DFT results

Cs3BS2O in Pm
functional: DFT-PBEsol
remark: doubtful
hole mass (harmonic mean over directions): 3.912 m_e

Na4AuHCl2 in P2/m
functional: mTASK
remark: doubtful
hole mass (harmonic mean over directions): 0.776 m_e

Al3As2Sb in Imm2
functional: PBEsol+D3
remark: doubtful
hole mass (harmonic mean over directions): 0.217 m_e

Sc3Rb2CuO6 in C2/m
functional: DFT (LDA)
remark: doubtful
hole mass (harmonic mean over directions): 2.449 m_e

cubic Ba<sub>2</sub>AlNbO<sub>6</sub> (barium aluminum niobate) in Fm-3m
functional: DFT (r2SCAN)
remark: doubtful
hole mass (harmonic mean over directions): 1.237 m_e

Ga7PSb6 in I-4m2
functional: DFT (r2SCAN)
hole mass (harmonic mean over directions): 0.070 m_e

rhombohedral Sn<sub>3</sub>GeSi<sub>6</sub> in R3m
functional: MS0
hole mass (harmonic mean over directions): 0.169 m_e

rhombohedral SrCdAsI in R-3m
functional: rVV10
hole mass (harmonic mean over directions): 0.264 m_e
shear modulus (Hill average): 13.72 GPa
Young's modulus (Hill average): 35.09 GPa
elastic constant C11: 56.78 GPa
elastic constant C12: 19.49 GPa

InPO4 in I41/amd
functional: vdW-DF
remark: doubtful
hole mass (harmonic mean over directions): 2.908 m_e

LaNbS4 in I41/a
functional: DFT (r2SCAN)
hole mass (harmonic mean over directions): 1.134 m_e

monoclinic Cd<sub>2</sub>Sn<sub>2</sub>P<sub>3</sub>Sb in C2
functional: MGGAC
hole mass (harmonic mean over directions): 0.218 m_e

cubic Ba<sub>2</sub>GaTaO<sub>6</sub> in Fm-3m
functional: hybrid DFT (HSE06)
remark: doubtful
hole mass (harmonic mean over directions): 1.272 m_e